First-principles data

At the rev-vdW-DF2 level, CoH(PF3)4* → Co(PF3)4* + H* on I-precovered, Si-terminated CoSi2(111) (4.7 I/nm²) (1.49 nm² surface supercell) shows a Co-H distance in the transition state (breaking bond) of 1.99 Å, a magnitude of the transition state's imaginary frequency (rigid slab) of 713 cm-1, a net Bader charge on the adsorbate in the transition state of -0.64 e and a zero-point correction to the forward barrier of -0.13 eV. According to HSE06, C on N's site in BN (space group F-43m) (net spin 1 μB at charge 0 and 0 μB at charge -1) (remark: from an extrapolated curve; such values missed their lab check) has a relaxation energy (charge 0, from the geometry of charge -1) of 0.64 eV and a Huang Rhys factor (charge 0, from the geometry of charge -1) of 5.5. At the binary-encounter-Bethe (BEB) theory on Hartree-Fock orbitals with an ωB97M-V threshold level, gaseous GeH3(NEt2) (name: (diethylamino)germane) (remark: this method missed its lab check) shows a peak total electron-impact ionization cross section of 17.3 Å². According to HSE06, a Si dangling bond (backed by two O and one Si) with added Cl near the interface of SiO2 on Si(001) (model 2) (at a depth of 0.9 Å in amorphous SiO2 from interface 1) (remark: one site in one model; shallow levels aren't counted; a lower structure may be missing) has a stable charge across the gap of Si of 0.00 e. According to LAK on r2SCAN geometries, a Ga atom (bonded to 5 O; 3.08 Å from the defect) at interstitial H (charge -1; as H on metal; nearest metals Ga at 1.6 Å, Ga at 1.7 Å, Ga at 2.7 Å, Ga at 3.1 Å and Ga at 3.1 Å) in amorphous In-Ga mixed oxide with a molar In-to-Ga ratio of 1:5 (remark: such values missed their lab check; a learned potential made the glass; usually not the lowest form at this charge) has a quadrupole coupling C_Q of ⁷¹Ga of -5.7 MHz. At the PBEsol on r2SCAN geometries level, the mean line of the regular Si atoms 3 to 5.5 Å from the metal in the amorphous SiO2 in a stack of amorphous SiO2 between Pt(111) electrodes (remark: one small model of the interface; the stack has a lower, rebuilt form; the frozen core made Si's shifts 12% too large in test molecules) shows a standard deviation over atoms of the initial-state Si 2p shift of 0.22 eV. According to r²SCAN, a Ga atom (with a share of the trapped electrons; neighbours O at 1.87, 1.89 and 1.97 Å; nearest metal Ga at 2.43 Å; 3.09 Å from the defect) at interstitial H (charge -1; as a hydroxyl; nearest metals Ga at 2.5 Å, Ga at 2.5 Å, Ga at 2.6 Å, Ga at 3.0 Å and Ga at 3.1 Å) in amorphous Ga-Zn mixed oxide with a molar Ga-to-Zn ratio of 2:1 (remark: not checked against measurements; a learned potential made the glass; metals trap two of the electrons; includes a lasting rearrangement of the glass; without the cell's charged background, about 0.2 eV higher per unit of positive charge; with the core hole its sign may differ) has an initial-state Ga 1s binding-energy shift (relative to its element's mean in the defect-free film) of 0.05 eV and an initial-state Ga 1s binding-energy shift (relative to the same atom without the defect) of 0.08 eV. At the LAK ΔSCF on r2SCAN geometries level, a Zn atom (with a share of the trapped electrons; neighbours O at 1.95 and 2.04 Å; H at 1.68 Å; nearest metal In at 2.57 Å; 1.68 Å from the defect) at an O vacancy holding one H (charge -1; as H on metal; the missing O was bonded to 2 In and 2 Zn; nearest metals Zn at 1.7 Å, Zn at 1.9 Å, In at 2.4 Å, Zn at 2.5 Å and Ga at 3.2 Å) in amorphous oxide with a metal composition of In:Ga:Zn = 3:1:1 (remark: not checked against measurements; a learned potential made the glass; it may ionize in a larger cell; metals trap two of the electrons, and in HSE06 such forms are almost never as stable as charge +1; includes a lasting rearrangement of the glass; without the cell's charged background, about 0.2 eV higher per unit of positive charge) shows a core-level Zn 2p binding-energy shift (relative to its element's mean in the defect-free film) of 0.08 eV. At the PBEsol level, the band of the antisymmetric C-H stretch of CH3 bonded to N (the lower in wavenumber of 2 such; 4 modes per cell) at the reacting site after the step Ti(NMe2)4 → Ti(NMe2)3* + NMe2* on Ru(0001), with a quarter layer of O in hcp hollows (2×2) (1.0 nm² supercell) (remark: such values missed their lab check in r2SCAN+rVV10; the product may have lower forms) shows a harmonic wavenumber (intensity-weighted mean) of 2900 cm-1. At the PBE0-D3(BJ)/SMD//B3LYP-D4 level, the aqueous cleavage of the Si-O bond of Si(OH)2-O in the ring Si(OH)2O(SiH2O) (a cluster model of strained SiO2) by HF with H3PO4 (3 additional explicit water molecules, 1 M preassociated etchant, associative pathway) (remark: this method missed its lab check; the change with temperature is unreliable) shows a log10 of the Eyring rate per bond in s⁻¹ (80 °C, 1 mol/L of preassociated etchant) of 8.1 and a log10 of the Eyring rate per bond in s⁻¹ (160 °C, 1 mol/L of preassociated etchant) of 7.2. At the CCSD(T)//ωB97X-D3(BJ) level, the gas-phase dissociation Se(OiPr)2 → Se(OiPr) + OiPr (remark: not checked against measurements) shows a bond dissociation energy at 0 K of 2.60 eV. At the HSE06 on r2SCAN geometries level, an O atom (bonded to 4 In; 3.86 Å from the defect) at interstitial H (charge +1; as a hydroxyl; nearest metals In at 2.5 Å, Ga at 2.5 Å, Zn at 2.9 Å, In at 2.9 Å and In at 3.1 Å) in amorphous In-Ga-Zn oxide (In:Ga:Zn = 5:1:3) (remark: such values missed their lab check; a learned potential made the glass; includes a lasting rearrangement of the glass) shows a quadrupole coupling C_Q of ¹⁷O of 1.20 MHz. According to transition-state theory on PBEsol with r2SCAN+rVV10's prefactor, a single titanium atom on the (211) face of molybdenum (remark: the same calculation in r2SCAN+rVV10 missed its lab check on barriers) has a rate per path of hopping in the easiest direction (25 °C) of 260000 s⁻¹, a rate per path of hopping in the easiest direction (100 °C) of 6.9e+06 s⁻¹, a rate per path of hopping in the easiest direction (250 °C) of 2.8e+08 s⁻¹ and a rate per path of hopping in the easiest direction (400 °C) of 2.2e+09 s⁻¹. At the r²SCAN level, an O atom (bonded to 1 In, 1 Ga and 2 Zn; 2.89 Å from the defect) at an O vacancy holding one H (charge -1; as H on metal; the missing O was bonded to 1 In, 1 Ga and 2 Zn; nearest metals Ga at 1.5 Å, Zn at 1.9 Å, In at 2.0 Å, Zn at 2.7 Å and Zn at 2.8 Å) in amorphous oxide with a metal composition of In:Ga:Zn = 5:1:6 (remark: such values missed their lab check; a learned potential made the glass; it may ionize in a larger cell; metals trap two of the electrons, and in HSE06 such forms are almost never as stable as charge +1) shows a quadrupole coupling C_Q of ¹⁷O of 4.33 MHz and a field-gradient asymmetry η of 0.69. According to r²SCAN, an O atom (bonded to 3 In and 1 Zn; 2.73 Å from the defect) at an O vacancy holding two H (charge +2; as one H on metal and a hydroxyl; the missing O was bonded to 3 In; nearest metals In at 2.1 Å, In at 2.1 Å, In at 2.2 Å, In at 3.0 Å and In at 3.5 Å) in amorphous In-Ga-Zn oxide (In:Ga:Zn = 4:1:1) (remark: not checked against measurements; a learned potential made the glass; the structure isn't a minimum in HSE06; without the cell's charged background, about 0.2 eV higher per unit of positive charge; with the core hole its sign may differ) has an initial-state O 1s binding-energy shift (relative to its element's mean in the defect-free film) of 0.82 eV and an initial-state O 1s binding-energy shift (relative to the same atom without the defect) of 0.41 eV. According to LAK on r2SCAN geometries, an O atom (bonded to 2 Ga and 1 Zn; 3.77 Å from the defect) at interstitial H (charge -1; as a hydroxyl; nearest metals Zn at 2.5 Å, In at 2.6 Å, In at 2.7 Å, In at 2.7 Å and In at 2.7 Å) in amorphous InGaZnO4 cooled from the melt at 3 K/ps (remark: such values missed their lab check; a learned potential made the glass; metals trap two of the electrons, and in HSE06 such forms are almost never as stable as charge +1; includes a lasting rearrangement of the glass) has a quadrupole coupling C_Q of ¹⁷O of 3.68 MHz. At the r²SCAN level, Mo substituting for Ni at the Σ5 (310)[001] symmetric tilt grain boundary in NiAl with the CsCl structure (on the Ni site under the strongest compression, 1 solute/0.78 nm²) (remark: not checked against measurements) shows a segregation energy from a substitutional site in bulk NiAl (negative if bound) of -0.06 eV. According to DD-RSH-CAM, an Ag dopant on a Hf site in 1T-hafnium disulphide (space group P-3m1, #164) (remark: less sure for a partly filled d or f shell; a charge may not be stable) has a transition level above valence band (+1/0) of 0.03 eV and a transition level below conduction band (+1/0) of 2.03 eV. According to PBE0-D3(BJ)/SMD//B3LYP-D4, the combined attack of HF and H3O⁺ on a Sn(OH)F2-OSn(OH)3 cluster representing SnO2 with Sn–O bond rupture in aqueous medium (3 additional explicit water molecules, 1 M preassociated etchant, incoming ligand binds to the metal first) (remark: this method missed its lab check; the metal has fewer neighbors than in many solids, so may react far more easily than its film; the metal may hold too few waters; ωB97M-V's barriers on metals are below measured ones; forms with a further bridge, which can be much lower, were left out) has a Gibbs energy barrier at 25 °C (largest rise from the reactants or any minimum reached first) of 75.2 kJ/mol and a log10 of the Eyring rate per bond in s⁻¹ (25 °C, 1 mol/L of preassociated etchant) of -0.4. According to RPBE on rescaled r2SCAN geometries, C bound to the Ru vacancy in Ru2Al3 (space group I4/mmm, #139) (C next to 4 Ru and 1 Al, one Al atom moved from its own site to a site of Ru, including the vacancy's formation, C taken from diamond, removed Ru referred to the pure element) (remark: not checked against measurements) has a solution energy (without zero-point energy) of 3.55 eV. At the rev-vdW-DF2 level, CH2CH2OH adsorbed on Rh(111) precovered with 1.3 hfac per nm² (1.57 nm² cell, hfac: hexafluoroacetylacetonate) shows a shortest bond from adsorbate C to surface Rh of 2.10 Å, a shortest bond from adsorbate O to surface Rh of 2.14 Å, a longest C-H bond length within the adsorbate of 1.11 Å, a C-C bond length within the adsorbate of 1.51 Å, a C-O bond length within the adsorbate of 1.46 Å and a O-H bond length within the adsorbate of 0.99 Å. At the PBEsol ΔSCF on HSE06 geometries level, an O atom (bonded to 2 Si at 1.60 to 1.63 Å with an angle of 136°; 4.9 Å from the defect's centre; 1.7 Å into the amorphous SiO2 from the SiO2/HfO2 interface nearest the channel's upper face) at an O vacancy (charge 0; 0.1 Å into the amorphous HfO2 from the SiO2/HfO2 interface nearest the channel's upper face) in a stack of HfO2/SiO2 on a (001)-oriented silicon substrate (remark: atoms' shifts narrowly missed their lab check; one small model of the interface; includes a wider rearrangement of the stack; atoms move off their sites) shows a core-level O 1s binding-energy shift (relative to the mean line inside the amorphous SiO2 on the channel's upper face without the defect) of -0.10 eV, an initial-state part of the O 1s shift (relative to the mean line inside the amorphous SiO2 on the channel's upper face without the defect) of -0.18 eV and a final-state (screening) part of the O 1s shift (relative to the mean line inside the amorphous SiO2 on the channel's upper face without the defect) of 0.08 eV. According to r²SCAN, fluorine interstitial defect in amorphous In-Ga-Zn oxide of metal composition In:Ga:Zn = 1:2:1 (site where it relaxes to a fluoride ion in the -1 charge state, F coordinated to Ga (1.87 Å) and In (2.18 Å), Fermi level at the CBM, relative to ½F2) (remark: a learned potential made the glass; not checked against measurements; one site in one model; may include the glass's own relaxation; includes a lasting rearrangement of the glass) has a formation energy (charge -1) of -4.02 eV. According to r2SCAN ΔSCF, an O atom (bonded to 1 W at 2.03 Å and 2 Zr at 2.12 to 2.15 Å; 3.1 Å from the defect's centre; 2.2 Å into the orthorhombic Hf0.5Zr0.5O2 from the electrode's outer plane that the polarization points towards) at N on O's site (in the electrode's outer plane that the polarization points towards) in a stack of orthorhombic Hf0.5Zr0.5O2 sandwiched between W(001) electrodes with 6.0 additional O atoms/nm² (remark: atoms' shifts narrowly missed their lab check; one small model of the interface; the stack has a lower, rebuilt form; includes a wider rearrangement of the stack; atoms move off their sites; the oxide's binding energies are probably too high) has a core-level O 1s binding energy (from the Fermi level, calibrated to one measured line) of 530.67 eV.